First-principles data

Crystal	Symmetry	Case	Functional	Remark	Ionization energy [eV]	lab value
Ag₄WO₄ (silver tungsten oxide)	I4/mmm	(001) surface plane, 7.3 Å thick film	HSE06@PBE	-	5.43	-
tungsten diselenide	-	nanosheet	PBEsol	-	5.14	-
fergusonite lanthanum niobate(010) surface	-	17.1 Å thick film	PBEsol	-	6.90	-
Hf₂ZrS₃Se₃	Cm	nanosheet, 1 ML	PBE+D3(BJ)	-	5.73	-
ScSbSe₂Te	R3m	nanosheet, 1 ML	r2SCAN	doubtful	5.91	-
ordered Cd₀.₄Zn₀.₆S₀.₆Se₀.₄(11-20) surface	R3m	6.0 Å thick film	LDA	-	6.06	-
cubic gallium nitride(110) surface	-	4.8 Å thick film	PBE0@PBE	-	6.83	GaN (P63mc): ionisation energy 7.5 eV (p-type; sum of electron affinity and band gap)
BaFe₂PAs(100) surface	I4mm	3.8 Å thick film	PBEsol	doubtful	4.38	-
rock-salt RbF	Fm-3m	(001) surface, 17.2 Å film	SCAN	-	6.06	-
ordered AlP₀.₇₅As₀.₂₅(010) surface	Cm	9.8 Å thick film	PBE0@PBE	-	6.41	-
PbBr2	R-3m	sheet, 5 layers	rVV10	-	6.90	-
ordered Mg₀.₂₅Cd₀.₇₅S₀.₅Se₀.₅(010) surface	Cm	6.3 Å thick film	HSE06@PBE	-	6.43	-
ordered Ga₀.₅Al₀.₅N(100) surface	P-4m2	4.7 Å thick film	PBE0@PBE	-	6.63	-
ordered MgS₀.₅Se₀.₅(110) surface	P4/mmm	10.6 Å thick film	LDA	-	5.58	-
Ga₂AlSb₃ (gallium aluminum antimonide)	C222₁	(110) surface plane, 11.6 Å thick film	r²SCAN+D3(BJ)-ATM	-	4.68	-
Sb4Se3S3	-	sheet	PBE	doubtful	5.35	-